compound & symmetry & case & method & remark & result \\
\hline
LaScAl2O6 & P-3m1 & +1.5% uniaxial strain along [11-20], other dimensions held & PET-OMat-S (machine-learned potential) & - & total energy per atom referenced to zero strain 1.758 meV/atom; uniaxial stress (tension positive) 3.057 GPa \\
PdSn4 & Ccce & +3% uniaxial strain along [100] & PET-MAD-S 1.6 (machine-learned potential) & - & total energy per atom referenced to zero strain 3.758 meV/atom; uniaxial stress (tension positive) 1.681 GPa \\
Rb$_2$LiAuH$_6$ & I4/mmm, No. 139 & +0.5% uniaxial strain along [100] & r2SCAN & - & total energy per atom referenced to zero strain 0.004 meV/atom; uniaxial stress (tension positive) 0.132 GPa \\
K$_2$BaMnV$_2$O$_8$ & P-3m1, No. 164 & +2% biaxial strain in the (11-20) plane, other dimensions held & MACE-MPA-0 (machine-learned potential) & - & total energy per atom referenced to zero strain 5.099 meV/atom; mean in-plane normal stress in the tension-positive convention 2.457 GPa \\
Co2Pt & Cmcm & -3.6% uniaxial strain along [100], other dimensions held & LDA & - & total energy per atom referenced to zero strain 21.20 meV/atom; uniaxial stress (tension positive) -16.82 GPa \\
TiNb4C4 & I4/m & -2% uniaxial strain along [110] & PET-MAD-S 1.6 (machine-learned potential) & - & total energy per atom referenced to zero strain 5.781 meV/atom; uniaxial stress (tension positive) -7.510 GPa \\
FePd$_4$Ni$_4$ & I4/mmm, No. 139 & +3% biaxial strain in the (110) plane & EAM (force field) & - & total energy per atom referenced to zero strain 7.017 meV/atom; mean in-plane normal stress in the tension-positive convention 2.547 GPa \\
CuZnO$_2$ & P3m1, No. 156 & +2% uniaxial strain along [1-100], other dimensions held & PET-OMat-S (machine-learned potential) & - & total energy per atom referenced to zero strain 2.678 meV/atom; uniaxial stress (tension positive) 3.360 GPa \\
TaW$_7$ & P4/mmm, No. 123 & +2% biaxial strain in the (100) plane, other dimensions held & PET-MAD-S 1.6 (machine-learned potential) & - & total energy per atom referenced to zero strain 20.18 meV/atom; mean in-plane normal stress in the tension-positive convention 9.589 GPa \\
NbAs$_2$ & C2/m, No. 12 & -2% biaxial strain in the (100) plane & PBEsol & - & total energy per atom referenced to zero strain 12.43 meV/atom; mean in-plane normal stress in the tension-positive convention -5.597 GPa \\
In3Sb2As & I4/mmm & -0.8% uniaxial strain along [110] & PET-OMat-S (machine-learned potential) & - & total energy per atom referenced to zero strain 0.546 meV/atom; uniaxial stress (tension positive) -0.805 GPa \\
InGa$_2$ & I4/mmm, No. 139 & +2% uniaxial strain along [100] & HSE06 & doubtful: differences from other cells or methods may come from unequal k-meshes, smearings or other settings & total energy per atom referenced to zero strain -0.369 meV/atom; uniaxial stress (tension positive) -0.797 GPa \\